Simulation summary

| crystal | space group | system | method | remark | result |
|---|---|---|---|---|---|
| short-circuited Ru(0001)/HfO₂(111)/Ru(0001) capacitor with a polar Pca2_1 film | - | 6 cation planes thick, hcp Ru strained to fit the film, abrupt single-domain model, polarization counted from cubic fluorite, with 1/2 O removed and 1/2 N added for each outermost cation at its top interface, polarized toward the top interface | PBEsol on r2SCAN+rVV10 geometries | not checked against measurements | n-type Schottky barrier shift at the top interface with respect to the stoichiometric case -0.34 eV |
| the aqueous cleavage of the Si-C bond of Si(OH)3-CH2Si(OH)3 (a cluster model of SiC or SiCO) by acid hydrolysis with H3O⁺ | - | 3 further explicit waters, etchant at 1 mol/L, dissociative path | r2SCAN-D4/SMD//B3LYP-D4 | this method missed its lab check; the change with temperature is unreliable; probably too high, as the hydronium must stay beside the bond | log10(k_Eyring/s⁻¹) per bond at 80 °C with 1 mol/L etchant -10.1; log10(k_Eyring/s⁻¹) per bond at 160 °C with 1 mol/L etchant -7.8 |
| amorphous In-Ga mixed oxide with a molar In-to-Ga ratio of 2:1 | - | O atom (neighbours In at 2.08 Å (which has 5 O), In at 2.09 Å (5 O), In at 2.24 Å (6 O); 2.63 Å from the defect) at an O vacancy (charge +2; the missing O was bonded to 2 In and 1 Ga; nearest metals Ga at 2.1 Å, In at 2.3 Å, In at 2.4 Å, In at 3.4 Å and In at 3.6 Å) | LAK ΔSCF on r2SCAN geometries | not checked against measurements; a learned potential made the glass; without the cell's charged background, about 0.2 eV higher per unit of positive charge | O 1s XPS binding energy shift vs. the mean over O atoms in the defect-free film -0.15 eV |
| an adatom of Cs on free-standing monolayer h-BN | - | - | r2SCAN+rVV10 | the electrons may not be bound; not checked against measurements | binding energy of the free neutral atom to the sheet (positive if bound) 0.25 eV |
| PH₃ adsorbed on clean tetragonal W₂N(001) (β-Mo₂N type) | - | coverage 0.68 per nm², reacted: split into P (on W) and 3 × H (on W), 3 P-H bonds opened | r2SCAN+rVV10 | this method missed its lab check; the surface is metastable, as it has a lower form; other products may be lower | energy change on reactive adsorption of the gas-phase molecule (negative if exothermic) -3.93 eV |
| a 5-atom Ta cluster on α-cristobalite SiO2(101) with 2.4 OSiMe3 and 2.4 OH per nm² | - | - | r2SCAN+rVV10 | this method missed its lab check; reactions weren't searched for, so a lower one may exist | energy difference E(surface bonds broken) − E(lowest intact form) -6.07 eV |
| M-phase (P21/c) ZrO₂ (001) film with 6 layers of metal ions and vacuum on both sides | - | 2×1 cell, bare, doped with 1 Ge for Zr per 54 Å² cell, dopants in the middle layers | one-shot HSE06 on r2SCAN+rVV10 orbitals and geometries | not checked against measurements; the doped film is only metastable; the k-mesh can miss a band edge | ionisation potential referenced to the higher of the two faces' vacuum levels 8.94 eV; IP (surface with the lower vacuum level) 8.78 eV; EA (higher-vacuum-level surface) 3.52 eV; E_vac − E_CBM on the side where the vacuum level is lower 3.36 eV; computed VBM–CBM gap (counting any surface states) 5.42 eV |
| oxygen vacancy near the a-La₂O₃/a-HfO₂ interface | - | 2.3 Å into the amorphous HfO2 from interface 1, at a site bonded to 3 Hf | DFT-HSE06 | one site in one model | net spin polarization N↑ − N↓ in charge state +1 1 μB; d(Hf–Hf), shortest across the vacancy in the +1 charge state 3.40 Å; Hirshfeld spin population of the most spin-polarized atom, Hf, charge state +1 0.32 μB |
| the product complex of the gas-phase protolysis Pt(CH3)3Cp + CH3C(O)OH → Pt(CH3C(O)O)(CH3)2Cp + CH4 | - | singlet | ωB97X-D3(BJ) | - | Pt–C distance (bond broken in the reaction) 4.01 Å; Pt-C MBO (bond broken on reaction) 0.03; H–O distance (bond broken in the reaction) 2.46 Å; H-O MBO (bond broken on reaction) 0.00; Pt–O distance (bond formed in the reaction) 2.03 Å; Pt–O Mayer BO (bond made in the reaction) 0.63 |
| CCO adsorbed on O-precovered Mo(321) with 18.9 O atoms per nm² | - | 1.11 nm² cell | r2SCAN+rVV10//rev-vdW-DF2 | the same calculation in rev-vdW-DF2 missed its lab check on clean surfaces; the surface itself rearranges; the layer rearranges into a lower form than its reference; an adsorbed state may be short-lived; may include a further rebuilding of the surface | E_form (ref. CH₄(g), H₂O(g), H₂(g)) 5.11 eV; shift in adsorption energy vs. the clean surface (positive if weaker) 3.42 eV |
| the reaction HfBr4(g) + 3/2 (CH3)3CNH2(g) → HfN(s) + CH3C(CH2)CH3(g) + 1/2 CH3C(CH3)NH(g) + 1/4 C2H4(g) + 4 HBr(g) | - | - | optB88-vdW//rev-vdW-DF2 | this method missed its lab check, putting depositions too far uphill | reaction energy from total electronic energies 4.33 eV; reaction Gibbs energy at 200 °C with all gaseous species at partial pressures of 1 bar 1.61 eV; reaction Gibbs energy at 300 °C with all gaseous species at partial pressures of 1 bar 1.17 eV; reaction Gibbs energy at 400 °C with all gaseous species at partial pressures of 1 bar 0.72 eV |
| the gas-phase oxidative addition Rh(hfac)(CO) + N2H4 → Rh(hfac)(NH2)2(CO) | - | hfac: hexafluoroacetylacetonate | transition-state theory with Eckart tunneling on PBE0-D3(BJ)//ωB97X-D3(BJ) | the same calculation in ωB97M-V missed its lab check on rates; spin-contaminated; may be far slower at low pressure; the pair may be trapped as a complex | log10 k_HPL at 100 °C (k in cm³/molecule/s) -17.9; log10 k_HPL at 200 °C (k in cm³/molecule/s) -17.2; log10 k_HPL at 300 °C (k in cm³/molecule/s) -16.7; log10 k_HPL at 400 °C (k in cm³/molecule/s) -16.3 |
| HfZrO4 | P-1 | Li on Hf's site, an ordered alloy | DD-RSH-CAM | - | nearest-neighbour distance d_NN of Li (neighbour: O), charge +1 1.90 Å; Li off-site displacement, q = +1 0.77 Å; nearest-neighbour distance d_NN of Li (neighbour: O), charge 0 1.91 Å; Li off-site displacement, q = 0 0.58 Å; nearest-neighbour distance d_NN of Li (neighbour: O), charge -3 1.94 Å; Li off-site displacement, q = -3 0.24 Å |
| Al₀.₇₅Sc₀.₂₅N:Hf with compensating cation vacancies, layered hexagonal with the layers fixed flat, cation-site fractions 6.25% Hf and 2.08% vacant | - | clamped to the wurtzite phase's (0001) plane at -3% biaxial strain, one quasi-random Al32Sc12Hf3N48 cell | DFT-PBEsol | not checked against measurements | ΔE vs. wurtzite film 342.1 meV per formula unit |
| amorphous In-Zn mixed oxide with a molar In-to-Zn ratio of 2:1 | - | Zn atom (bonded to 4 O; 3.17 Å from the defect) at an O vacancy holding two H (charge +2; as one H on metal and a hydroxyl; the missing O was bonded to 4 In; nearest metals In at 2.1 Å, In at 2.3 Å, In at 2.3 Å, In at 2.7 Å and Zn at 3.7 Å) | LAK on r2SCAN geometries | such values missed their lab check; a learned potential made the glass | QCC C_Q for Zn-67 28.0 MHz |
| wurtzite InN | P63mc | B on In's site, charge +1, 1 unpaired electron, B relaxed off the site, no free-carrier scattering, 1e20 defects/cm³, averaged over directions | PBEsol (partly with r2SCAN force constants) + T-matrix and Boltzmann transport | the same calculation in r2SCAN missed its lab check on dopants that give free carriers; the defect's scattering is probably a little low; leaves out scattering by the defect's spin or reorientation; from a small supercell, whose images affect the defect strongly; the host's gap nearly or wholly closes in this functional; sensitive to a small gap between the defect's levels | phonon heat conductivity at a temperature of 200 K 55.4 W/(m K); phonon heat conductivity at a temperature of 400 K 33.1 W/(m K); phonon heat conductivity at a temperature of 600 K 24.3 W/(m K) |
| AlAs (aluminium arsenide) | F4̄3m, #216 | Mn_Al at the As core of the 30° Shockley partial dislocation, Burgers vector 1/6⟨112⟩, line along ⟨110⟩, glide plane (111), core structure: glide set, with its core atoms paired along the line, one defect per 16.1 Å of line | DFT-r2SCAN | not checked against measurements | charge transition level ε(+1/0) in the bulk, relative to the VBM 0.06 eV; charge transition level ε(0/-1) in the bulk, relative to the VBM 0.38 eV |
| dissociation of adsorbed SiH₃F into adsorbed SiH₂F and H on Ni/Si-terminated NiSi(010) (b < a < c setting) | - | - | rev-vdW-DF2 | this method missed its lab check; the barrier may be too low, as DFT didn't follow the whole path | activation energy from the adsorbed reactant 0.14 eV; transition-state energy relative to the gas-phase reactant -0.76 eV |
| rhombohedral lanthanum aluminium oxide | R3̄c, #167 | tungsten substituting for aluminum (W_Al) | r2SCAN with HSE06 band edges | spin-orbit coupling matters here, and is left out; less sure for a partly filled d or f shell; r2SCAN misplaces the host's 4f levels; a charge may not be stable; the host's gap may be too narrow | trap level E_t − E_v (0/1-) 5.25 eV; trap depth E_c − E_t (0/1-) 0.07 eV |
| β-gallium sesquioxide | - | calcium substituting for gallium neighboring lithium substituting for gallium (Ca_Ga–Li_Ga), in its lowest form at each charge | DD-r2SCAN | not checked against measurements | relaxation volume for q = -1, E_F at the VBM 10.7 Å3; ΔV_rel (q = -1, E_F = E_C) 3.5 Å3; strain derivative of the defect formation energy, dE_f/dε, for biaxial tension in the (001) plane, q = -1, E_F at the VBM -300 meV/%; dE^f/dε under [100] uniaxial tension, charge state -1, E_F = E_V -85 meV/% |
| baddeleyite-type hafnium(IV) oxide | - | tin substituting for hafnium neighboring tin substituting for hafnium (Sn_Hf–Sn_Hf), charge +1, spin 1/2, about C1 symmetry, nucleus: Sn with 6 O at 2.03 to 2.20 Å, part of the defect, 3.88 Å from the atom with the most spin | r2SCAN on HSE06 geometries | the isotropic part lacks core polarization | a_iso(¹¹⁹Sn) 33.4 MHz; ¹¹⁹Sn dipolar hyperfine coupling T (A∥ = a_iso + 2T) 0.68 MHz |
| a bilayer of GaSe-type Ga2SeTe (Se-Ga-Ga-Te from the bottom) on SnSe2 midway between AbC AccA and AbC BaaB stacking | - | sites lettered from the bottom, anions in capitals, strained to a common lattice | optB86b-vdW | not checked against measurements; rough, as the gap is nearly or fully closed; sensitive to the choice of valence shells | energy relative to AbC AccA stacking 18.15 meV per unit cell; vertical distance between the nearest atomic planes of adjacent layers 3.200 Å |
| reaction CH3* → CH2* + H* on Si-terminated C54-TiSi2(111) precovered with 10.3 CH3 per nm² | - | 1.36 nm² cell | rev-vdW-DF2 | the layer has a lower arrangement that the search missed; the surface itself rearranges; counts from the reactant's rearranged layer; may include a further rebuilding of the surface | carbon-hydrogen distance in the activated complex (bond being broken) 1.73 Å; rigid-slab imaginary frequency at the first-order saddle point, given as a positive number 494 cm-1; net Bader charge of the adsorbate at the transition state -1.51 e; ZPE correction to the forward barrier -0.12 eV |
| CH₃OH* → CH₂OH* + H* on Ru(0001) already carrying 11.8 × 10¹⁴ F adatoms/cm² | - | 1.02 nm² cell | r2SCAN+rVV10//rev-vdW-DF2 | the same calculation in rev-vdW-DF2 missed its lab check on clean surfaces' barriers; the barrier may be too high, as the path starts above the reactants' lowest state; any barrier to entering the layer is left out | transition-state energy relative to the gas-phase reactant 0.14 eV |
| AlN (aluminium nitride) | - | titanium substituting for aluminum neighboring zinc substituting for aluminum (Ti_Al–Zn_Al), charge 0, atom: Ti with 4 N at 1.87 to 1.94 Å, part of the defect | PBEsol ΔSCF on r2SCAN geometries | such values missed their lab check, which had only other elements | ΔE_B(Ti 2p) relative to Ti_Al (q = +1) -0.67 eV |
| gas-phase dissociation Y(NH2)(OEt)2 → Y(NH2)(OEt) + OEt | - | - | r2SCAN-D4//ωB97X-D3(BJ) | not checked against measurements; a structure keeps a stray imaginary mode | bond cleavage energy at 0 K 4.56 eV |
| antipolar Pbca Hf₀.₅Zr₀.₅O₂ (001) slab in vacuum (6 cation layers) | - | indexed on a 10.0 × 5.2 × 5.1 Å cell, Hf and Zr in alternate planes, bare, doped with 1 Ge for Hf per 53 Å² cell, dopants in the second cation layer | r2SCAN+rVV10 | not checked against measurements | dopant-induced mean bond-vector change of cation layer 1 (layers counted from the face near the dopants) 0.54 Å; dopant-induced mean bond-vector change of cation layer 2 (layers counted from the face near the dopants) 0.42 Å; dopant-induced mean bond-vector change of cation layer 3 (layers counted from the face near the dopants) 0.08 Å; dopant-induced mean bond-vector change of cation layer 4 (layers counted from the face near the dopants) 0.02 Å; dopant-induced mean bond-vector change of cation layer 5 (layers counted from the face near the dopants) 0.01 Å; dopant-induced mean bond-vector change of cation layer 6 (layers counted from the face near the dopants) 0.00 Å |
| amorphous In-Zn oxide (In:Zn = 1:1) | - | Zn atom (bonded to 4 O; 2.96 Å from the defect) at interstitial H (charge -1; as a hydroxyl; nearest metals Zn at 2.6 Å, Zn at 2.6 Å, In at 2.7 Å, In at 2.7 Å and Zn at 3.0 Å) | HSE06 on r2SCAN geometries | such values missed their lab check; a learned potential made the glass; it may ionize in a larger cell; metals trap two of the electrons, and in HSE06 such forms are almost never as stable as charge +1; includes a lasting rearrangement of the glass | QCC C_Q for Zn-67 8.7 MHz |
| interstitial H in amorphous InGaZnO4 of low density (4.75 g/cm³) | - | Fermi level at the conduction band minimum, against ½H2 | DFT-r2SCAN | a learned potential made the glass; the activation energy is too high, to judge by measurements | SD over samples of E_f,min + E_m,LR, q = +1 0.16 eV |
| bare β-Si₃N₄ (101̄0) surface | - | surface N atom (bonded to H and 2 Si; 0.1 Å below the adsorbate-free surface's top heavy atom) beside reacted HBr (split into Br (on Si) and H (on N)), coverage 0.76 per nm² | r2SCAN ΔSCF on r2SCAN+rVV10 geometries | its lab check passed, but had no case like this; other products may be lower | BE(N 1s) relative to E_vac of the surface prior to adsorption (single-line experimental calibration) 403.38 eV; XPS chemical shift of N 1s from the substrate component -0.13 eV; initial-state contribution to the substrate-referenced nitrogen 1s binding-energy shift -0.60 eV; core-hole screening contribution to the N 1s BE shift relative to the substrate signal 0.47 eV |
| a (001) superlattice of perovskite SrTiO3 and SrZrO3 | - | 1 and 3 cation planes in turn, stress-free | DFT-PBEsol | not checked against measurements | energy measured from the phase-separated perovskites 0.25 SrTiO₃ + 0.75 SrZrO₃ 46.8 meV per formula unit |
| a single Ta adatom on Hf(0001) | - | - | DFT-PBEsol | the same calculation in r2SCAN+rVV10 missed its lab check on barriers | adatom migration barrier for hopping in the most favourable direction 0.095 eV |